With HISS, we obtain for a vacancy on the C site near the SiO<sub>2</sub>-on-4H-SiC(1-100) interface (interface 2, 2.1 Å deep in SiC (4H polytype), site with Si coordination number 4) (remark: one site in one model; the defect moves or rebonds away from this site; the same calculation in HSE06 missed its lab check) a thermodynamic charge-state transition energy (+2/+1) measured from the valence band top of 4H-SiC of 1.98 eV and a thermodynamic charge-state transition energy (+1/0) measured from the valence band top of 4H-SiC of 2.74 eV.